DFT results

When F-43m InSb(110) on Fd-3m Si(110) is calculated with r²SCAN+rVV10 with HSE06 band edges, the VBM of InSb relative to Si is 0.121 eV and the CBM of InSb relative to Si is -0.778 eV. In the lab, the interface of Si with InSb shows a valence band offset of 0 eV (in size, Si overlayer on InSb substrate, photoemission) and a conduction band offset of 0.94 eV (in size, (110) face, amorphous Si overlayer, photoemission). We ran r²SCAN+rVV10 on Hf (101̄1) [P6₃/mmc]/Cu₆Sn₅ (001) [C2/c], coincidence cell 3 and found that its ideal work of separation is 3.18 J/m^2, its shortest film–substrate distance is 2.60 Å and its Φ(Hf) − Φ(Cu₆Sn₅) is -0.239 eV. We ran r²SCAN+rVV10 on LiGa (110) [Fd3̄m]/LaYO₃ (001) [Pnma] and found that its shortest film–substrate distance is 1.83 Å. When ZrTaC₂ (R3̄m) is calculated with DFT (r2SCAN), the volumetric mass density is 10.26 g cm⁻³, the formation energy ΔE_cp relative to the most competing phases is -18 meV per atom, the energy of cohesion is 8.12 eV per atom and the DOS(E_F) is 0.27 per eV per atom. When Bi₄Se₃S₃ (R3m) is calculated with hybrid DFT (HSE06), the computed E_g (direct) is 0.92 eV. When a Mg (0001) [P6₃/mmc]/Ba₂ZnO₃ (001) [C2/c] Schottky contact, coincidence cell 2 is calculated with r²SCAN+rVV10 with HSE06 band edges (remark: this method failed a lab check: a barrier's change between two metals on one substrate), the Schottky barrier Φ_n is 0.489 eV and the Schottky barrier Φ_p is 3.98 eV. When ZnO (101̄0) [P6₃mc]/MgTi₂O₅ (110) [Cmcm] is calculated with r²SCAN+rVV10, the ideal work of separation is 1.74 J/m^2, the shortest film–substrate distance is 2.02 Å and the dipole-induced potential shift at the interface is -0.0229 eV. When InAs (111)A [F4̄3m]/Al₂O₃ (0001) [R3̄c] is calculated with r²SCAN+rVV10, the ideal work of separation is 1.07 J/m^2, the shortest film–substrate distance is 2.43 Å and the dipole-induced potential shift at the interface is 0.752 eV. We ran r²SCAN+rVV10 on Si (100) [Fd3̄m]/AlAs (110) [F4̄3m] and found that its ideal work of separation is 1.24 J/m^2, its shortest film–substrate distance is 2.34 Å and its dipole-induced potential shift at the interface is 0.320 eV. We ran r²SCAN+rVV10 on KAuO₂ (010) [Pmmm]/Ge (110) [Fd3̄m] and found that its ideal work of separation is 0.280 J/m^2, its shortest film–substrate distance is 3.18 Å and its dipole-induced potential shift at the interface is -1.82 eV. We ran r²SCAN+rVV10 on Pt (111) [Fm3̄m]/TiAlN₂ (110) [P4/mmm] [rock salt (100)], coincidence cell 4 and found that its ideal work of separation is 3.32 J/m^2, its shortest film–substrate distance is 2.39 Å and its Φ(Pt) − Φ(TiAlN₂) is 3.29 eV. When SrCuScTe₃ (Cmcm) is calculated with DFT (r2SCAN), the volumetric mass density is 5.71 g cm⁻³, the formation energy ΔE_cp relative to the most competing phases is -3 meV per atom and the energy of cohesion is 4.06 eV per atom. We ran DFT (r2SCAN) on Fe₁₂GaSi₃ (R3̄m) and found that its volumetric mass density is 7.52 g cm⁻³, its formation energy ΔE_cp relative to the most competing phases is 33 meV per atom, its energy of cohesion is 4.71 eV per atom and its DOS(E_F) is 0.71 per eV per atom. We ran r²SCAN+rVV10 on NiSb (101̄1) [P6₃/mmc]/MoS₂ (0001) [R3m] and found that its shortest film–substrate distance is 2.12 Å and its dipole-induced potential shift at the interface is -0.479 eV. When Y₄CoSe₃ (P2/c) is calculated with DFT (r2SCAN), the weight gain in the first step of aluminum uptake is 1.7 %. When Ta (100) [Im3̄m]/AgCd₂GaS₄ (100) [Pmn2₁] is calculated with r²SCAN+rVV10, the shortest film–substrate distance is 2.43 Å and the dipole-induced potential shift at the interface is -1.07 eV. We ran r²SCAN with HSE06 band edges on Mo₃Ti/amorphous Al₂O₃ (remark: a learned potential made the glass; doubtful) and found that its Schottky barrier Φ_p is 4.47 eV. When GdSi in contact with Si (001), with Al segregation is calculated with DFT (r2SCAN), the specific interface energy γ_i is 0.755 J/m^2. When I4/mmm Ca2ZnN2(001) on F-43m ZnTe(110) is calculated with r²SCAN+rVV10, the ideal work of separation is 0.590 J/m^2, the shortest film–substrate distance is 1.94 Å and the dipole-induced potential shift at the interface is -1.92 eV. We ran r²SCAN+rVV10 with HSE06 band edges on a Ti₂GaN (0001) [P6₃/mmc]/CuAlS₂ (101) [I4̄2d] Schottky contact (remark: this method failed a lab check: a barrier's change between two metals on one substrate) and found that its Schottky barrier Φ_n is 1.33 eV and its Schottky barrier Φ_p is 1.80 eV. We ran r²SCAN+rVV10 with HSE06 band edges on ZnGeAs₂ (110) [I4̄2d]/GaAs (110) [F4̄3m] and found that its VBM of ZnGeAs₂ relative to GaAs is 0.0882 eV and its CBM of ZnGeAs₂ relative to GaAs is -0.196 eV. When 4H-SiC with an amorphous TaO₂.₁₄N₀.₂₄ overlayer is calculated with r²SCAN with hybrid band edges (remark: a learned potential made the glass), the hole barrier height is 1.47 eV. When CoAl (100) [Pm3̄m]/Gd₃BiO₃ (100) [C2/m] is calculated with r²SCAN+rVV10 (remark: this method failed a lab check: work of separation), the ideal work of separation is 2.80 J/m^2. When SrPd₅ (101̄0) [P6/mmm]/BaMoO₄ (001) [I4₁/a] is calculated with r²SCAN+rVV10, the shortest film–substrate distance is 2.50 Å and the dipole-induced potential shift at the interface is 0.0718 eV.